AuV2S4 (Imm2, orthorhombic) was studied in HSE06, where its calculated lowest direct bandgap equals 1.21 eV and its calculated energy gap including spin-orbit interaction equals 0.81 eV.

Within r²SCAN, the Mössbauer signal from 119Sn nuclei in Sc2Ni2Sn (Cmmm, orthorhombic) is found to have a Sn Mössbauer shift δ (w.r.t. CaSnO3 or SnO2) of 1.80 mm/s, a Mössbauer quadrupole splitting of tin of 1.59 mm/s, a Vzz(Sn) of -17.6 ×10²¹ V/m² and an asymmetry parameter of the electric field gradient at Sn of 0.74.

V3Cr3Mn2 (Pmmm) was studied in r²SCAN, where its average imaginary part of the interband relative permittivity (800–2500 nm) equals 28.

CsCdGaF6 (Imma) was studied in r²SCAN shifted to the HSE06 gap, where its static refractive index n(0) equals 1.48, its high-frequency dielectric constant ε∞ equals 2.18, its real refractive index (589 nm) equals 1.48, its Δn (long-wavelength limit) equals 0.002, its birefringence Δn at 589 nm equals 0.002 and its Abbe number equals 83.

Within r²SCAN+rVV10, Na2LiPuCl6 (R3, rhombohedral) is found to have a dNN(Li–Cl) of 2.55 Å, a dNN(Pu–Cl) of 2.70 Å and a dNN(Na–Cl) of 2.71 Å.

Within r²SCAN, Na2Ag2NpS4 (C2/m) is found to have an average partial charge on sodium by Bader partitioning of 0.87 e, an average partial charge on silver by Bader partitioning of 0.31 e, an average partial charge on neptunium by Bader partitioning of 2.00 e and an average partial charge on sulfur by Bader partitioning of -1.09 e.

Tb2ReC2 (Pnma, orthorhombic) was studied in r²SCAN, where its density of states at the Fermi energy including spin-orbit interaction equals 0.37 per eV per atom.

K3PdF6 (P21/c, monoclinic) was studied in r²SCAN, where its elastic tensor component C46 equals -1.2 GPa.

CsNdHgSe3 (Cmcm) was studied in r²SCAN+rVV10 shifted to the HSE06 gap, where its refractive index at 589 nm for light polarized along a equals 2.70, its refractive index for 589 nm light polarised parallel to the b-axis equals 2.53 and its RI at 589 nm (along c) equals 2.78.

Within r²SCAN, Y3Mg2TiS8 (R-3m, rhombohedral) is found to have a bulk modulus B of 69 GPa.

RbSnP (P63mc, hexagonal) was studied in r²SCAN+rVV10, where its Vzz(P) equals -4.04 ×10²¹ V/m² and its asymmetry parameter of the electric field gradient at P equals 0.00.

Within r²SCAN, V2Ni3Pd (Pmm2) is found to have a Fermi-level DOS projected onto V 3d orbitals (per eV per V atom) of 1.19, a Fermi-level DOS projected onto Ni 3d orbitals (per eV per Ni atom) of 0.58 and a Fermi-level DOS projected onto Pd 4d orbitals (per eV per Pd atom) of 0.27.